Calculated properties

- Ti₂CN (R3̄m, No. 166): SevenNet-l3i5 (machine-learned potential) lowest zone-centre optic mode frequency (negative when imaginary) 196.5 cm^-1
- TlAl2CAs (P4mm): rev-vdW-DF2 lowest zone-centre optic mode frequency (negative when imaginary) 60.93 cm^-1
- RbYOTe (Pmm2): MACE-MPA-0 (machine-learned potential) lowest zone-centre optic mode frequency (negative when imaginary) 24.43 cm^-1
- Sn2Si3 (Cm), +2% biaxial strain in the (001) plane: SevenNet-0 (machine-learned potential) lowest zone-centre optic mode frequency (negative when imaginary) 49.54 cm^-1
- calcium fluoride (Fm3̄m, No. 225), +1% [001] uniaxial strain: PBE lowest zone-centre optic mode frequency (negative when imaginary) 229.8 cm^-1
- CdHgSe₂ (P3m1, No. 156), +1.5% [11̄00] uniaxial strain: PBE lowest zone-centre optic mode frequency (negative when imaginary) 27.82 cm^-1
- Zr₃Si₅C₈ (P3m1, No. 156), -1% [0001] uniaxial strain: PBE lowest zone-centre optic mode frequency (negative when imaginary) -25.56 cm^-1
- InAl₂Sb₃ (P3m1, No. 156): PBEsol lowest zone-centre optic mode frequency (negative when imaginary) 36.04 cm^-1
- ScTlTe2 (I4/mcm): PBEsol lowest zone-centre optic mode frequency (negative when imaginary) 25.94 cm^-1
- Ti (P6/mmm), +3% biaxial strain in the (10-10) plane: LDA lowest zone-centre optic mode frequency (negative when imaginary) 110.3 cm^-1
- Si₄GeCSn₂ (Pm, No. 6): PET-OMat-S (machine-learned potential) lowest zone-centre optic mode frequency (negative when imaginary) 54.92 cm^-1
- chromium tribromide, nanosheet: r2SCAN lowest zone-centre optic mode frequency (negative when imaginary) 68.91 cm^-1
- Ba2HfZrP4 (P4mm): MACE-MPA-0 (machine-learned potential) lowest zone-centre optic mode frequency (negative when imaginary) 44.39 cm^-1
- Mg₄SeTe₃ (P4̄m2, No. 115): PBE lowest zone-centre optic mode frequency (negative when imaginary) 47.53 cm^-1
- InAl₂AsSb₂ (P3m1, No. 156): PET-OMAD-S (machine-learned potential) lowest zone-centre optic mode frequency (negative when imaginary) 38.92 cm^-1
- O3-NaVO₂: PBEsol (remark: not the ground state) lowest zone-centre optic mode frequency (negative when imaginary) 189.4 cm^-1